According to RPBE//r²SCAN+rVV10, the reaction GeCl4(g) + H* → GeCl3* + HCl(g) (exchange with a surface group; the two bonds swap partners) at a surface Si atom on H-covered Si(001)-2×1 (2.36 nm² cell) (remark: not checked against measurements) has an activation barrier (from the adsorbed state) of 2.03 eV, a transition-state energy (relative to the separated reactants) of 2.36 eV, a reverse barrier (from the adsorbed products) of 1.97 eV and an overall barrier (largest rise from any state to a later one, desorption included) of 2.36 eV. At the rev-vdW-DF2//r²SCAN+rVV10 level, the reaction O-Zr(NMe2)3* + H2O → O-Zr(NMe2)2(OH)* + HNMe2 (co-reactant's ligand exchange; following O-H* + Zr(NMe2)4 → O-Zr(NMe2)3* + HNMe2; the grafted Zr is bonded to one O and one OH of the surface) on α-cristobalite SiO2(101) with 4.9 single silanols per nm² (1.63 nm² cell) (remark: r2SCAN+rVV10 missed its lab check on barriers; a barrierless path may exist; a lower path may exist; other bonds change too; the starting surface has a lower form) shows an activation barrier (from the start of the path) of 0.08 eV, a transition-state energy (relative to the separated reactants) of -0.91 eV and a reverse barrier (from the adsorbed products) of 0.46 eV.